Calculated properties

Crystal; Space group; Functional; Remark; Energy of mixing from SnS2 and SnSe2 in the Fd-3m structure [meV/atom]
ordered SnSe1.75S0.25; R3m; r2SCAN; doubtful: it includes the strain energy of another functional's geometry; 2.767